Simulation summary

According to HSE06 on r²SCAN geometries, an In atom (neighbours O at 2.05, 2.06 and 2.11 Å; nearest metal Zn at 3.16 Å; 1.77 Å from the defect) with the most spin in its sphere at an O vacancy (charge +1; the missing O was bonded to 2 In and 2 Zn; nearest metals In at 1.8 Å, In at 2.3 Å, Zn at 2.5 Å, Zn at 2.9 Å and Zn at 2.9 Å) in a-InZnO (In:Zn = 1:3) (remark: a learned potential made the glass; it may ionize in a larger cell; this form is never the stable one in HSE06) has a net s spin on the atom (in its PAW sphere) of 0.097 electrons, a net p spin on the atom (in its PAW sphere) of 0.064 electrons and a net d spin on the atom (in its PAW sphere) of 0.014 electrons. According to optB88-vdW//r²SCAN+rVV10, an inhibitor layer of trichloro(propyl)silane (bound by Si(nPr)Cl3 + H* → SiC3H7Cl2* + HCl) on amorphous HfO2 with 6.7 OH per nm² (1.19 nm² cell) (remark: r2SCAN+rVV10 missed its lab check on layers' densities and losses; one patch of a glass that a learned potential made) has a saturation coverage (until sites run out or further molecules gain over 0.8 eV less than the first) of 2.5 molecules per nm². At the r²SCAN+rVV10 level, the antipolar Pbca phase of HfO₂ with Al and Nb substituted on 6.25% and 6.25% of the cation sites, respectively (stress-free, one quasi-random Hf28Al2Nb2O64 cell) (remark: not checked against measurements) shows a shortest edge of the pseudocubic cell of 4.959 Å, a middle edge of the pseudocubic cell of 5.026 Å and a longest edge of the pseudocubic cell of 5.189 Å. At the B2GP-PLYP-D3(BJ)//ωB97X-D3(BJ) level, the gas-phase ion-pair formation e⁻ + RuCpEt(CO)2 → RuEt(CO)2⁺ + Cp⁻ + e⁻ (remark: not checked against measurements) shows a thermochemical threshold energy at 0 K of 9.31 eV. At the r2SCAN level, H-decorated In vacancy near the interface of amorphous Al₂O₃ on amorphous In₃GaZn₂O₈ (2.3 Å into the amorphous In3GaZn2O8 from interface 1) (remark: one site in one model; includes a wider rearrangement of the stack; the passivant doesn't stay bonded at the defect; not checked against measurements) shows a binding energy (positive if bound) relative to interstitial H 5.3 Å into the amorphous In3GaZn2O8 (Fermi level at the VBM of amorphous In3GaZn2O8) of -0.28 eV. At the PBEsol ΔSCF on r²SCAN+rVV10 geometries level, an O atom (in C4H10AlO; bonded to C and Al) of reacted AlMe2(OiPr) (split into C4H10AlClO (with Cl from the slab, with no bond to the surface) and CH3 (on Si)) on Si(100)-(2×1):Cl with Cl–Si–Si–Cl dimers (coverage 0.85 per nm²) (remark: not checked against measurements; other products may be lower) shows a core-level O 1s binding-energy shift (relative to O bonded to C and Al in gaseous AlMe2(OiPr)) of -0.59 eV. At the CCSD(T)//PBE0-D3(BJ) level, the gas-phase reaction CH2CHCHCCCH2 → CH2CHCCCCH2 + H shows a reaction enthalpy at 298 K of 374.3 kJ/mol. According to r2SCAN, an O atom (bonded to 2 Ga and 1 Zn; 2.91 Å from the defect) at interstitial H (charge +1; as a hydroxyl; nearest metals Zn at 2.3 Å, Zn at 2.5 Å, In at 2.7 Å, Ga at 2.9 Å and Ga at 3.0 Å) in a-InGaZnO (In:Ga:Zn = 2:2:1) (remark: not checked against measurements; a learned potential made the glass; includes a lasting rearrangement of the glass; without the cell's charged background, about 0.2 eV higher per unit of positive charge; with the core hole its sign may differ) has an initial-state O 1s binding-energy shift (relative to its element's mean in the defect-free film) of -0.11 eV and an initial-state O 1s binding-energy shift (relative to the same atom without the defect) of 0.02 eV. At the r²SCAN+rVV10 level, the reaction Mo(MeCp)(CO)2(NO) → Mo(MeCp)(CO)(NO)* + CO (Mo(MeCp)(CO)2(NO) = dicarbonyl(methylcyclopentadienyl)(nitrosyl)molybdenum) on non-crystalline Al₂O₃ with 7.2 surface OH groups per square nanometer (1.11 nm² cell) (remark: one patch of a glass that a learned potential made; the slab has a lower form) shows a length of the new Mo-O bond in the product of 2.18 Å. At the a collision-limit estimate on PBE0-D3(BJ) level, the gas-phase reaction NbF4Cl → NbF4 + Cl (remark: not checked against measurements) shows a log10 of an upper bound on the high-pressure rate constant in s⁻¹ (200 °C) of -21.7, a log10 of an upper bound on the high-pressure rate constant in s⁻¹ (300 °C) of -14.9 and a log10 of an upper bound on the high-pressure rate constant in s⁻¹ (400 °C) of -10.2. According to B2GP-PLYP-D3(BJ)//ωB97X-D3(BJ), the gas-phase dissociative electron attachment e⁻ + isoprene → CH2CHC(CH2)2 + H⁻ (parent molecule: 2-methyl-1,3-butadiene) (remark: not checked against measurements; spin-contaminated) has a thermochemical threshold energy at 0 K of 3.30 eV. According to PBEsol, wurtzite Al0.67Sc0.33N with Gd on 8.33% of the cation sites (stress-free, one quasi-random Al28Sc16Gd4N48 cell) (remark: not checked against measurements) has a lattice constant a of 3.332 Å and a lattice constant c of 5.016 Å. At the harmonic transition-state theory on RPBE//rev-vdW-DF2 level, Mo(NH)(PF₃)* decomposition to MoN(PF₃)* + H* over Mo/N-terminated β-Mo₂N(001) (remark: the barrier may be far too high, as the path may not begin at the reactant's lowest pose) shows a log10 of the forward rate constant in s⁻¹ (200 °C) of 2.2, a log10 of the forward rate constant in s⁻¹ (300 °C) of 4.2, a log10 of the forward rate constant in s⁻¹ (400 °C) of 5.7 and a log10 of the backward rate constant in s⁻¹ (300 °C, per site at unit coverages) of 3.1. According to ωB97X-D3(BJ), gaseous Zr(iPr)(OMe)3⁻ (doublet, anion of: isopropyltrimethoxozirconium) (remark: the ion is at best metastable) has a Hirshfeld charge on the Zr atom of 0.46 e, a Hirshfeld charge on the isopropyl ligand of -0.39 e, a least positive Hirshfeld charge on one methoxo ligand of -0.36 e, a most positive Hirshfeld charge on one methoxo ligand of -0.35 e, a Hirshfeld spin population on the Zr atom of 0.82 and a Hirshfeld spin population on the isopropyl ligand of 0.05. At the r²SCAN+rVV10 level, Hf₀.₅Zr₀.₅O₂:Ti (Pca2₁, Ti on 6.25% of cation sites) (clamped to the polar phase's (111) plane at +3% biaxial strain, in its own lowest orientation, one quasi-random Hf15Zr15Ti2O64 cell) (remark: not checked against measurements) shows a shortest edge of the pseudocubic cell of 5.084 Å, a middle edge of the pseudocubic cell of 5.090 Å and a longest edge of the pseudocubic cell of 5.331 Å. At the LAK on r²SCAN geometries level, an O vacancy (charge +1; the missing O was bonded to 1 Ga and 2 Zn; nearest metals Zn at 1.6 Å, Ga at 1.8 Å, Zn at 2.4 Å, Zn at 2.6 Å and Ga at 2.8 Å) in a-InGaZnO (In:Ga:Zn = 1:3:6) (remark: not checked against measurements; a learned potential made the glass; this form is never the stable one in HSE06) shows a standard deviation of the whole ESR pattern from In, Ga and H hyperfine splittings of 70.7 mT, a standard deviation of the whole ESR pattern from In, Ga and H hyperfine splittings (without the nucleus that adds most) of 3.8 mT and a participation ratio of the spin (as a share of a cell of about 150 atoms) of 0.046.